{"formula": "Ru3Al5", "sg": "Pmm2", "xc": "MS-B86bl", "mean density of states in a window of roughly ±0.2 eV centred on EF [states/eV per atom]": 0.816}